Computed values

| Formula | System | Functional | Remark | Lowest-energy removal cost among the sites examined, any ligands taken off the surface [eV] |
|---|---|---|---|---|
| Ge(100)-(2×1):H (one H on each dimer atom) after adsorbing 2.3 HF per nm² | removal of one surface atom as GeF2(g), in-plane supercell area: 1.28 nm2 | RPBE//r2SCAN+rVV10 | not checked against measurements; a rebuilt layer, which a real surface needn't reach; an upper bound | 0.48 |